Calculated properties

| crystal | system | theory | remark | result |
|---|---|---|---|---|
| hydrogen-passivated Si(100)-2×1 surface with one hydrogen atom on each dimer atom | etch step (*Si)2(*SiH)Si• + SF4(g) → (*Si)2(*SiH)SiF + SF3(g) (the dangling bond taking F from SF4), 1.18 nm² cell | HSE06-D3(BJ)//r2SCAN+rVV10 with a ωB97M-V cluster correction | r2SCAN+rVV10 missed its lab check on barriers; its electronic state is in doubt; semilocal DFT tends to lower or remove radicals' barriers | E<sub>a</sub>,rev (from adsorbed products) 1.91 eV |
| α-cristobalite SiO<sub>2</sub>(101) surface with 4.9 single silanols/nm² | etch step (*O)SiF2(CH3) + HF(g) + NH3(g) → *OH + NH3(g) + SiF3(CH3)(g) (HF breaking the last Si-O back bond, with NH3 as the proton's relay), 1.63 nm² cell | rev-vdW-DF2//r2SCAN+rVV10 | r2SCAN+rVV10 missed its lab check on barriers; a barrierless path may exist; a higher saddle may lie on the way; the saddle covers only a later part of the step; the saddle covers only part of the step | E<sub>a</sub>,rev (from adsorbed products) 0.13 eV |
| β-Si<sub>3</sub>N<sub>4</sub>(0001) with 6.0 surface NH<sub>2</sub> and 6.0 surface NH species per square nanometre | reaction N-H* + Cu(acac)2 → N-Cu(acac)* + Hacac (first ligand exchange), 1.50 nm² cell | rev-vdW-DF2//r2SCAN+rVV10 | r2SCAN+rVV10 missed its lab check on barriers; a higher saddle may lie on the way; the saddle covers only a later part of the step; the saddle covers only part of the step | E<sub>a</sub>,rev (from adsorbed products) 0.02 eV |
| fluorine-passivated Ge(100)-2×1 surface with one fluorine atom on each dimer atom | etch step (*Ge)GeF3 + HCl(g) → *GeH + GeClF3(g) (HCl breaking the last Ge-Ge back bond; once the site has reacted with 2 F2), 1.28 nm² cell | HSE06-D3(BJ)//r2SCAN+rVV10 with a ωB97M-V cluster correction | r2SCAN+rVV10 missed its lab check on barriers; may include the relief of strain in an etched pit; other bonds change too | E<sub>a</sub>,rev (from adsorbed products) 0.83 eV |
| regular Hf-O bond near the a-HfO<sub>2</sub>/a-SiO<sub>2</sub> interface | 2.1 Å into the amorphous HfO2 from interface 1, total charge 0, reaction: among the atoms of Hf-O + NH3, a step that breaks Hf-O, Hf-O, Hf-O, Hf-O, Hf-O, Hf-O, Hf-O and N-H and forms Hf-O, Hf-N, Hf-O and O-H | HISS | one path at one site in one model; a more direct path may be much lower; an end point may not be fully relaxed; the climb out of an intermediate well exceeds this barrier; more than one step, with one saddle converged; not checked against measurements | E<sub>a</sub>,rev 0.06 eV |
| C_3≡Si• defect near the interface of SiO<sub>2</sub> on the polar faces of 4H-SiC | 0.8 Å into the 4H-SiC from interface 1, the Si face, (0001), of 4H-SiC against SiO2, total charge 0, reaction: Si-H + H′2 → Si-H′ + HH′ | r2SCAN+rVV10 | one path at one site in one model; an end point may not be fully relaxed; the products have a lower arrangement; the same calculation in HSE06 missed its lab check | E<sub>a</sub>,rev 2.62 eV |
| clean (2×4)-reconstructed (001) surface of InP with mixed dimers | reaction Si2H6(g) → SiH3* + SiH3* (dissociative adsorption; SiH3 goes to the P atom and SiH3 to the In atom) at the two atoms of one dimer (bare In and bare P), 2.77 nm² cell | RPBE//r2SCAN+rVV10 | r2SCAN+rVV10 missed its lab check on barriers; the path's product lies well above the lowest | E<sub>a</sub>,rev 0.71 eV |
| (10-10) face of GaN with one F adsorbed on each topmost Ga site and one H on each topmost N site | etch step *GaF + *N + HF(g) + HF(g) → *GaF-F + *N-H + HF(g) (HF splitting its H-F bond over GaF and N, with a second HF as the proton's relay), 0.99 nm² cell | HSE06-D3(BJ)//r2SCAN+rVV10 | not checked against measurements; a higher saddle may lie on the way; a lower path may exist; the molecule first splits at other atoms; the saddle covers only a later part of the step; the saddle covers only part of the step | E<sub>a</sub>,rev (from adsorbed products) 1.01 eV |
| an As dangling bond (backed by two Ga and one In) near the interface of Al2O3 on In0.5Ga0.5As(110) | 1.0 Å into the In0.5Ga0.5As from interface 1, the upper (110) face of In0.5Ga0.5As against Al2O3, total charge 0, reaction: among the atoms of As• + HF, a step that breaks As-H and forms As-H | DFT (r2SCAN) | one path at one site in one model; a more direct path may be much lower; not checked against measurements | E<sub>a</sub>,rev 2.22 eV |
| otherwise clean Si(001)-(2×1) with one subsurface Ge atom directly below the reaction site | reaction SiH2Cl* → SiH2* + Cl* (decomposition of an adsorbed fragment; the group's Cl moves to a surface Si atom that is three or more bonds from its site, and its Si atom bonds to a surface Si atom that is two bonds from its site) at the two atoms of one dimer (Si-SiH2Cl and Si-Cl), 2.36 nm² cell | r2SCAN+rVV10 | this method missed its lab check on barriers; a state with two lone dangling bonds may have a lower, spin-polarized form; the reference surface relaxed to a lower form | E<sub>a</sub>,rev 1.20 eV |